Simulation summary

Be2SSe (I-42d), -1% biaxial strain in the (100) plane | PBEsol | directionally averaged hole effective mass (harmonic mean): 0.424 m_0 | elastic strain energy: 1.746 meV per atom | average in-plane stress (σ<sub>xx</sub> + σ<sub>yy</sub>)/2 (tensile > 0): -1.622 GPa
orthorhombic ZnSiN2 (Pna21), +3% shear strain between [001] and [100] | PBEsol | directionally averaged hole effective mass (harmonic mean): 1.222 m_0 | elastic strain energy: 2.735 meV per atom | shear stress: 2.837 GPa
Sn<sub>2</sub>H<sub>2</sub>Cl<sub>4</sub> (#14) | r2SCAN+rVV10 (remark: doubtful) | directionally averaged hole effective mass (harmonic mean): 2.215 m_0
NaAgI<sub>6</sub> (#2) | AM05 (remark: doubtful: it relaxed to a cell whose proportions differ from the given one's by over 8%) | directionally averaged hole effective mass (harmonic mean): 0.227 m_0
CuAlS<sub>2</sub> (#84) | HLE16 | directionally averaged hole effective mass (harmonic mean): 3.247 m_0 [expt.: CuAlS2 (I-42d): hole mass = 1.1 m_e (single crystal, heavy holes, topmost valence band V1, from exciton translation mass 1.0-1.3, exciton reflectivity analysis)]
CaBrCl (#65) | r²SCAN | directionally averaged hole effective mass (harmonic mean): 2.076 m_0
HgGa4As4Se (R3m) | mBEEF | directionally averaged hole effective mass (harmonic mean): 0.093 m_0
Ba<sub>3</sub>Y<sub>4</sub>O<sub>9</sub> (#146) | r²SCAN | directionally averaged hole effective mass (harmonic mean): 1.234 m_0
AlTe (C2/m), on the lattice of GaTe | PBEsol+D3(BJ) | directionally averaged hole effective mass (harmonic mean): 0.467 m_0
Si3CS8 (C2) | WC | directionally averaged hole effective mass (harmonic mean): 1.288 m_0
Pb3F4Br2 (P-3m1) | mTASK | directionally averaged hole effective mass (harmonic mean): 7.676 m_0
MgZnNa4Si2Se8 (Amm2) | HSE06 (remark: doubtful) | directionally averaged hole effective mass (harmonic mean): 1.036 m_0